First-principles data

With r²SCAN+rVV10, we obtain for an unsupported 12-cation-layer (001) slab cleaved from ferroelectric o-ZrO2 (Pca21) (P along [001], double-sided H2O adsorption (2 per face) with 1 H⁺ removed at P+ and re-adsorbed at P−, all per 27 Å² cell) (remark: not checked against measurements) an avg. O bond length (O CN = 3, negative polar face) of 2.11 Å, an average Bader charge of O bonded to 3 cations at the negative polar face of -1.32 e, an avg. O bond length (O CN = 4, negative polar face) of 2.20 Å, an average Bader charge of O bonded to 4 cations at the negative polar face of -1.35 e, a mean bond distance of OH with 1 neighboring cation at the surface with negative polarization charge of 2.16 Å and a mean q_Bader of OH bound to 1 cation (P− surface) of -0.70 e.